| compound | case | functional | remark | trap energy ET − EV for the 0/-1 transition, with respect to the GaAs valence band [eV] | trap energy ET − EV for the -1/-2 transition, with respect to the GaAs valence band [eV] |
|---|---|---|---|---|---|
| Ga on As's site near the interface of pseudomorphic Al0.25Ga0.75As on GaAs(001) | 4.9 Å into the Al0.25Ga0.75As from interface 1, at a site bonded to 1 Al + 3 Ga | r2SCAN | one site in one model; the same calculation in HSE06 missed its lab check | 0.19 | 0.55 |